Simulation summary

| compound | functional | remark | thermochemical threshold E_th(0 K) [eV] |
|---|---|---|---|
| gas-phase dissociative electron attachment e⁻ + GeCl2(OMe) → GeCl(OMe)⁻ + Cl | CCSD(T)//ωB97X-D3(BJ) | not checked against measurements | 1.00 |
| dissociative electron ionisation of an isolated SiHClI₂ molecule into SiClI₂⁺, atomic hydrogen and 2 outgoing electrons | ωB97M-V//ωB97X-D3(BJ) | not checked against measurements | 11.02 |